Calculations on CdAl2SnO6 (No. 164) with DFT (r2SCAN) yield a calculated energy gap between occupied and unoccupied states of 0.000 eV. Calculations on Sb substituting for Si (site 2 of 4) in Sn2Si2Ge3 (Cm) (1 in 12) with DFT-PBEsol yield a calculated energy gap between occupied and unoccupied states of 0.000 eV. Calculations on neutral S on the Te site (S_Te) (site 3 of 4) in Hg3Zn5S4Te4 (No. 6) (supercell of 32 atoms) with DFT (r2SCAN) yield a calculated energy gap between occupied and unoccupied states of 0.189 eV. Calculations on Ge substituting for Sb (Ge_Sb) (site 1 of 2) in In2AsSb (No. 1) (1 out of 8) with DFT-PBEsol yield a calculated energy gap between occupied and unoccupied states of 0.000 eV.